Calculated properties

According to r2SCAN meta-GGA, the (100) ordered Ta1.5Nb0.5Si surface in Fmm2 has a surface energy of 2.74 J/m2.
At the r2SCAN+D4 level, the (100) LiHTeO4 surface in Pc shows a surface energy of 0.55 J/m2.
According to r2SCAN+rVV10, NiIrGe2 (nickel iridium germanide) in P2_1/m has a magnetic moment of 0.00 μB/atom.
According to r2SCAN meta-GGA, bismutohauchecornite (Bi2Ni9S8) has a magnetic moment of 0.00 μB/atom.
At the r2SCAN meta-GGA level, Li3Ag9Te2 (lithium silver telluride) in P-3 shows a density of 7.09 g/cm³, an energy above competing phases of 44 meV/atom, a cohesive energy of 2.86 eV/atom and a states at Fermi level of 0.19 per eV per atom.
At the r2SCAN meta-GGA level, Cu2Mg10Zn13Te24 (copper magnesium zinc telluride) in Pm shows an electronic permittivity by r2SCAN of 6.79.
At the r2SCAN+rVV10 level, V3O7 (vanadium oxide) in C2/c shows a volume of 9.9 Å³/atom.
According to the study of doping limits (r2SCAN+rVV10, against HSE06's band edges), Ru2PoTe3 in R-3 has a p-type doping limit above the valence-band top of -0.17 eV and a n-type doping limit below the conduction-band bottom of -1.26 eV.
According to r2SCAN meta-GGA, Mg2HfGe5Se12 in P312 has a magnetic moment of 0.00 μB/atom.
At the r2SCAN+rVV10 level, GdO in P-3m1 shows a shear modulus of 39 GPa and a Young's modulus of 103 GPa.
At the r2SCAN meta-GGA level, the Sc-Pd-Al compound Sc15Pd4Al5 in R3m shows a formation energy of -0.53 eV/atom.
At the r2SCAN+rVV10 level, RbScTe2 (rubidium scandium telluride) in I4/mcm shows a density of 4.36 g/cm³, an energy above competing phases of 138 meV/atom and a cohesive energy of 3.85 eV/atom.